DFT results

Compound; System; Method; Remark; E_surf (mean of both faces) [J/m²]; Relative energy ΔE referenced to monoclinic P21/c bulk [meV per cation]; Energy of the uncleaved crystal above the bulk monoclinic phase (space group P21/c) [meV per cation]; Absolute electrostatic potential energy difference between the vacuum regions on either side of the slab [eV]
Pmn21-HfO₂ (polar orthorhombic) as a freestanding (010) slab 4 cation layers thick; pristine surface, indexed using lattice parameters 3.4, 5.1 and 3.8 Å; r2SCAN on r2SCAN+rVV10 geometries; not checked against measurements; 1.0; 539.4; 125.0; 0.00